Simulation summary

Crystal; Symmetry; Case; Functional; Remark; Result
TiSi; Pnma; (111) surface, outer planes as cut: Ti/Si/Ti/Ti at depths of 0.0/0.1/0.4/0.7 Å, axes: 6.5 × 3.6 × 5.0 Å; r2SCAN+rVV10//rev-vdW-DF2; not checked against measurements; γ_surf (at mid-range chemical potentials) 2.55 J m⁻²
α-silicon nitride; -; Au_Si defect, 6c site, 4-fold coordinated by nitrogen, average site–N distance 1.74 Å; DD-RSH-CAM; -; "no-phonon line energy for electron trapping by the defect in charge state -1 4.06 eV; lattice relaxation energy for electron capture by the -1 charge state 0.81 eV; average phonon energy for electron capture in charge state -1 88 meV; classical barrier for electron capture by multiphonon emission at a center of charge -1 3.24 eV; vertical emission energy for radiative electron capture by the -1 state 3.25 eV; PL FWHM (300 K, electron capture, initial charge -1) 0.65 eV"
monoclinic (P21/c) ZrO2 with La on 6.25% of cation sites and H on 3.12% of anion sites; -; cell and ions relaxed to zero stress, single Zr30La2O62H2 SQS cell; PBEsol; -; "average low-frequency dielectric constant at constant strain 21.3; ε_min^S (static, smallest principal value) 17.6; intermediate principal value of the clamped static dielectric tensor 22.2; greatest principal value of the static relative permittivity tensor at zero strain change 24.0"
CH3O adsorbate on Rh(111); -; -; RPBE//rev-vdW-DF2; the same calculation in rev-vdW-DF2 missed its lab check; ΔEf (vs. CH4(g), H2O(g), H2(g)) 1.68 eV
hydroxylated α-Al2O3(0001) (15.3 bridging OH/nm²); -; "O atom (in C2H6AlO3; bonded to O and Al; accepting an H bond from O) of the adsorbed product of the step O-AlMe2* + O3 → O-AlMe(OOOMe)* (earlier: AlMe3 monomer binds at O-H and loses Me as CH4), adsorption density 0.73 nm⁻²"; HSE06 ΔSCF on r2SCAN+rVV10 geometries; "not checked against measurements; the product may have lower forms"; O 1s BE shift (reference: O attached to O in O3 vapor) -5.77 eV
splitting of Mo(CO)5* into co-products Mo(CO)4* and CO* on the (321) face of molybdenum; -; -; r2SCAN+rVV10//rev-vdW-DF2; "the same calculation in rev-vdW-DF2 missed its lab check; the barrier may be too low, as DFT didn't follow the whole path"; activation energy from the adsorbed reactant 0.07 eV
HfSiO4 in the amorphous state; -; reaction Hf-O + NH3 → Hf-NH2 + H-O of one molecule with one Hf-O bond, attack at the Hf of one HfO7 unit, 2.16 Å bond taken as typical, leaving O shared by 3 Hf at 90° and 147° to this bond; PBE0-D3(BJ) on r2SCAN+rVV10 geometries; "barely checked against measurements; a learned potential made the glass; other bonds change too; probably about 0.2 eV too low, to judge by coupled cluster on molecules; the search is unsure in glasses with a metal; includes the molecule's move from another atom, where it may react more easily; the attacked bond doesn't fully break"; activation barrier ΔE‡ referenced to the molecule's most stable precursor state at the bond 2.04 eV
rutile magnesium fluoride; P4_2/mnm; Sn_Mg defect; HSE06; "a charge may not be stable; the host's gap may be too narrow"; "(2+/+) thermodynamic transition level above the valence band edge 4.48 eV; (2+/+) thermodynamic transition level below the conduction band edge 4.98 eV; (+/0) thermodynamic transition level above the valence band edge 4.50 eV; (+/0) thermodynamic transition level below the conduction band edge 4.97 eV"
amorphous phase of In-Ga-Zn-O with 1:4:1 cation stoichiometry; -; "Ga atom (bonded to 4 O; 2.86 Å from the defect) at interstitial H (charge +1; as a hydroxyl; nearest metals Ga at 2.4 Å, Ga at 2.6 Å, In at 2.6 Å, Ga at 2.8 Å and Ga at 2.9 Å)"; HSE06 on r2SCAN geometries; "such values missed their lab check; a learned potential made the glass; includes a lasting rearrangement of the glass"; C_Q(⁷¹Ga) 26.4 MHz
clean Cu(111); -; "F atom (bonded to Hf, and to Cu of the surface; one of 2 alike) of intact adsorbed HfF4, adsorption density 1.14 nm⁻²"; RPBE ΔSCF on r2SCAN+rVV10 geometries; not checked against measurements; chemical shift of the fluorine 1s binding energy relative to fluorine bonded to hafnium in HfF4 vapour, corrected by adding the work function of the adsorbate-free surface -3.70 eV
wurtzite-structure AlN with 33.3% of its cation sites occupied by Sc; -; (0001) epitaxial film, biaxial strain of +1%, alloy modelled by one Al32Sc16N48 SQS, spatially uniform P reversal passing through hexagonal BN-like layers; PBEsol; not checked against measurements; "polarization switching barrier 126.6 meV per formula unit; energy offset of the reversed-polarization state from the starting state, without dopant migration 1.3 meV per formula unit"
HfCp(NMe2)3 adsorbed on bare Si0.5Ge0.5(100), with buckled dimers (p(2×2)); -; coverage 0.82 per nm², reacted: split into HfC9H17N2 (on Ge) and C2H6N (on Si), 1 Hf-N bond opened; r2SCAN+rVV10; "this method missed its lab check; one random arrangement of the alloy; other products may be lower"; reactive adsorption energy from the gas (negative if exothermic) -2.69 eV
low-k organosilicate glass (SiCOH) with a 1:3 CH3:Si ratio (Si30C10O55H30 supercell); -; reaction Si-O + H2 → Si-H + H-O of one molecule with one Si-O bond, scission of a representative 1.61 Å bond, with 4 O around the attacked silicon and 2 Si subtending 132° at the leaving oxygen; rev-vdW-DF2 on r2SCAN+rVV10 geometries; "the same calculation in r2SCAN+rVV10 missed its lab check on reaction energies; the glass is a bond-switching model"; reaction energy relative to the gas-phase molecule and the pristine glass (negative = exothermic) 1.42 eV
gaseous CH2NH2; -; name: aminomethyl radical; r2SCAN-D4//ωB97X-D3(BJ); "this method's mean absolute error is over its lab check's limit; the ion is at best metastable"; electron affinity E(optimized neutral) − E(optimized anion) -0.74 eV
an adatom of N on free-standing monolayer 1T-SnS2; -; -; r2SCAN+rVV10; "the same atoms are lower as another defect; such values missed their lab check"; "(0/−) thermodynamic transition level above the valence band edge 1.66 eV; (0/−) thermodynamic transition level below the conduction band edge 0.29 eV; charge-state transition energy E(0/-1) on the absolute vacuum scale -5.45 eV"
polar orthorhombic (Pca21) ZrO2 with Se on 6.25% of the anion sites; -; 0 GPa, relaxed Zr32O60Se4 supercell, single domain, 1-axis on the long axis, 3-axis on the polarization vector as defined from cubic fluorite; PBEsol; not checked against measurements; "second-order elastic constant C44 48 GPa; second-order elastic constant C55 71 GPa; second-order elastic constant C66 96 GPa"
dissociative electron attachment to gas-phase InF(NH2)2 yielding In(NH2)2⁻ + F; -; -; B2GP-PLYP-D3(BJ)//ωB97X-D3(BJ); not checked against measurements; thermodynamic threshold energy at 0 K 3.03 eV
cubic nickel disilicide (NiSi2); Fm-3m; free-standing (111) slab, 0.62 nm thick,, conduction along [1-21] at 300 K, slab of 6 atomic layers cleaved to leave Si 0.78 Å above the underlying Ni plane on each face, ordered array of 8 N adatoms per nm² on the upper face; RPBE on rescaled r2SCAN geometries; "not checked against measurements; for the clean film: a slightly lower magnetic state may exist"; ballistic conductance normalized to the clean-film value in the same crystallographic direction 0.783
CH3CCHCCH adsorbed on Al/Ir-terminated IrAl(110); -; -; rev-vdW-DF2; -; "shortest C-Ir distance (adsorbate C, surface Ir) 2.02 Å; shortest C-Al distance (adsorbate C, surface Al) 2.18 Å; longest carbon-carbon bond length in the adsorbate 1.50 Å"
the reaction AlCpI* → AlI* + (Cp)* on Al/Sc-terminated Al3Sc(111); -; -; rev-vdW-DF2; this method puts whole depositions too far uphill; ΔE_rxn (species adsorbed separately) -0.53 eV
a-HfO2 (6.7 OH/nm²); -; "tetrakis(dimethylamido)hafnium adsorbed on a full inhibitor layer of trichloro(propyl)silane (bound by Si(nPr)Cl3 + H* → SiC3H7Cl2* + HCl; 2.5 per nm²), lateral cell area: 1.19 nm²"; transition-state theory on optB88-vdW//r2SCAN+rVV10; "not checked against measurements; one patch of a glass that a learned potential made; with estimated vibrations"; "molecular desorption activation energy from the local Arrhenius slope at 250 °C 1.06 eV; log10 of the rate coefficient for molecular desorption in s⁻¹ at 150 °C 6.5; log10 of the rate coefficient for molecular desorption in s⁻¹ at 250 °C 8.9; log10 of the rate coefficient for molecular desorption in s⁻¹ at 350 °C 10.5"
cubic cobalt disilicide (CoSi2); Fm-3m; freestanding [100]-oriented nanowire, 0.6 nm in diameter,, 12 atoms per unit cell, composition Co4Si8; PBEsol on rescaled r2SCAN geometries; partly reconstructed from the ideal cut; "largest local magnetic moment on any atom 0.67 μ_B; algebraically smallest magnetic moment on any atom (largest moment defined as positive) -0.01 μ_B; sum of local magnetic moments per 12-atom cell 1.03 μ_B"
a-SiO2 (4.1 OH/nm²); -; "reaction O-[C3H9Si]* + Hf(OiPr)4 → O-Hf(OiPr)3* + [C3H9Si]OiPr (Hf(OiPr)4 = tetraisopropoxohafnium) at a full inhibitor layer of (dimethylamino)trimethylsilane (bound by SiMe3(NMe2) + H* → SiC3H9* + C2H7N; 2.8 per nm²), lateral cell area: 1.45 nm²"; optB88-vdW//r2SCAN+rVV10; "not checked against measurements; one patch of a glass that a learned potential made; the separated products may be too high; the slab has a lower form"; reaction energy from the separated reactants to the separated products -0.46 eV
Zn/Sn co-substituted wurtzite AlN with cation-site fractions of 4.17% Zn and 4.17% Sn; -; cell and ions relaxed to zero stress, single Al44Zn2Sn2N48 SQS cell; PBEsol; not checked against measurements; "a-axis lattice parameter 3.133 Å; c lattice parameter 5.024 Å"